Simulation summary

BaCuGe3 (I4mm), using the BaAuGe3 cell parameters
functional: r2SCAN+SOC
calculated E_gap: 0.0 eV